- ordered Al0.5Ga1.5PBr, two-dimensional (2D) nanosheet: PBEsol (remark: doubtful: the cell and its end members may not have kept one structure) E_mix (reference: Al2PBr and Ga2PBr sheets of the same type) 10.48 meV per atom
- AlGaInAs3 (P3m1, No. 156): revPBE softest optical mode frequency at q = 0 (negative if unstable) 45.80 cm^-1
- Fe3Mn3HfGe6 (P2, No. 3): PBEsol length of lattice vector a 4.967 Å, cell parameter along the b axis 7.979 Å, unit-cell edge length c 4.985 Å, volumetric mass density 9.143 g/cm3, average distance from each atom to its closest neighbor 2.487 Å, lattice angle β of the conventional cell 119.5 °
- BSb, (110)-oriented slab, ≈8-Å-thick layer: r2SCAN ionization potential (IP) 4.96 eV
- SnSSe (P3m1, No. 156), two-dimensional (2D) nanosheet, 1-layer: LDA CBM effective mass 0.32 m_e
- Be4Te3Se (P-43m): PBEsol static εr 8.5
- Mg3Sn (Pm-3m), neutral Sn-on-Mg antisite, 32-atom cell, Sn-rich: LAK (remark: doubtful: it includes the strain energy of another functional's geometry) defect formation energy 0.33 eV
- K (Im-3m, No. 229), (111)-oriented surface, 7.6 Å thick layer: PBE E_vac − EF 2.24 eV; vs experiment: K (bcc, Im-3m): work function = 2.24 eV
- Ga5InP3Sb2As (Pm, No. 6): MS2 (remark: doubtful: it includes the strain energy of another functional's geometry) ΔEf -0.25 eV atom⁻¹
- Al2NP (R-3m): PBEsol softest optical mode frequency at q = 0 (negative if unstable) 224.1 cm^-1
- CuAlNCl (P3m1), (11-20) surface, 4.9 Å film: PBE specific surface energy 0.91 J m-2
- TlRbTe (Pnma, No. 62), (010)-oriented surface, 5.1 Å thick layer: HSE06@PBE ionization potential (IP) 3.17 eV
- W2MoSi6 (Fmmm), (010) surface, 11.8 Å film: r2SCAN (remark: doubtful: it includes the strain energy of another functional's geometry) specific surface energy 2.59 J m-2
- AlGaGeO5 (Pc, No. 7): PBE ΔEf -2.11 eV atom⁻¹
- α-Sn, (111)-oriented surface, 11.5 Å layer with hydrogen surface passivation: AM05 (remark: doubtful: the gap is so narrow that the bands may be crossed or inverted) calculated direct band gap 0.048 eV; vs experiment: bulk Sn (α, Fd-3m): band gap = 0.0 eV (300 K)
- Au2Ba (P6/mmm, No. 191), (11-20)-oriented surface, 4.8 Å thick layer: LDA (remark: doubtful: it includes the strain energy of another functional's geometry) specific surface energy 0.89 J m-2